Computed values

r2SCAN meta-GGA run on zirconium titanium germanide (ZrTiGe4) in P2/c, (2,2) superlattice finished: average nearest-neighbor distance around Ti (CN = 10) = 2.817 Å, average nearest-neighbor distance around Zr (CN = 10) = 2.886 Å